First-principles data

Within r²SCAN+rVV10, Ge3Te2Se (P-3m1) is found to have a formation energy of -0.1 eV per atom.
Within DFT-HSE06, CoO (Cccm) is found to have a formation energy of -1.3 eV per atom. When CoO (cubic, Fm-3m) is measured, the formation enthalpy is -239.3 kJ/mol (298 K).